First-principles data

Q: What does r2SCAN meta-GGA give for AgIn2Ga9 (P4/mmm)?
A: The absorption cross section per particle volume (C_abs/V) for a small sphere immersed in water, 400 to 700 nm is 4.1 μm²/μm³ and the absorption cross section per particle volume (C_abs/V) for a small sphere immersed in water, 700 to 1350 nm is 1.1 μm²/μm³.

Task: estimate the r2SCAN meta-GGA result for the Mo-Cr-Ga compound MoCr2Ga (Ama2).
Answer: enthalpy of formation 0.02 eV atom⁻¹